Computed values

According to rev-vdW-DF2, Al/Ni-terminated NiAl(110) with B at the transition state for inward diffusion (θ_B = 1.4 atoms/nm², between the lowest surface minimum and the lowest subsurface minimum at depth ≤ 2.15 Å) has a perpendicular height of boron measured from the outermost atoms of the clean surface of -0.39 Å, a shortest B–Ni distance of 1.90 Å, a shortest B–Al distance of 2.09 Å and a Bader charge on B of -1.17 e.

According to rev-vdW-DF2, subsurface interstitial B under the Mo(110) surface (1.8 B atoms/nm², most stable site up to 2.15 Å deep) has a perpendicular height of boron measured from the outermost atoms of the clean surface of -0.73 Å, a shortest B–Mo distance of 2.01 Å and a Bader charge on B of -0.83 e.

According to rev-vdW-DF2, B in place of one N atom 2.4 Å below the N-terminated ε-TaN(10-11) surface has a perpendicular height of boron measured from the outermost atoms of the clean surface of -2.27 Å, a B offset from the lattice site of 0.12 Å, a shortest B–Ta distance of 2.06 Å, a Bader charge on B of -1.22 e and a maximum relaxation distance of any host atom of 0.12 Å.

According to rev-vdW-DF2, a single boron atom substituted into the iridium lattice 2.2 Å beneath the (111) face (B shifts off the site during geometry optimization) has a perpendicular height of boron measured from the outermost atoms of the clean surface of -1.22 Å, a B offset from the lattice site of 1.55 Å, a shortest B–Ir distance of 2.04 Å, a Bader charge on B of 0.50 e and a maximum relaxation distance of any host atom of 0.17 Å.

At the rev-vdW-DF2 level, one boron atom incorporated substitutionally on the titanium sublattice 1.0 Å beneath the C49-TiSi₂(021) surface terminated by silicon (axes a < c < b, B relaxes off the site) (remark: the real surface would probably be partly covered by its own adatoms; a host atom moved far off its site; metastable, as a structure with a displaced host atom lies lower) shows a perpendicular height of boron measured from the outermost atoms of the clean surface of -1.12 Å, a B offset from the lattice site of 0.98 Å, a shortest B–Si distance of 2.03 Å, a Bader charge on B of -1.60 e and a maximum relaxation distance of any host atom of 1.23 Å.

According to rev-vdW-DF2, B in place of one Ti atom 5.1 Å below the Si/Ti-terminated Ti5Si3(0001) surface (B relaxes off the site) has a perpendicular height of boron measured from the outermost atoms of the clean surface of -3.96 Å, a B offset from the lattice site of 2.00 Å, a shortest B–Ti distance of 2.25 Å, a Bader charge on B of -1.28 e and a maximum relaxation distance of any host atom of 0.23 Å.

According to rev-vdW-DF2, the activated complex for boron diffusion into the (111) face of platinum (B at 2.1 at./nm², between its strongest binding sites 0 to 2.15 Å and 2.15 to 4.3 Å under the surface) has a perpendicular height of boron measured from the outermost atoms of the clean surface of -2.42 Å, a shortest B–Pt distance of 1.93 Å and a Bader charge on B of 1.11 e.

At the rev-vdW-DF2 level, B_Rh in the outermost atomic layer of Rh(111) (B shifts off the site during geometry optimization) shows a perpendicular height of boron measured from the outermost atoms of the clean surface of -0.58 Å, a B offset from the lattice site of 1.16 Å, a shortest B–Rh distance of 2.06 Å, a Bader charge on B of 0.26 e and a maximum relaxation distance of any host atom of 0.09 Å.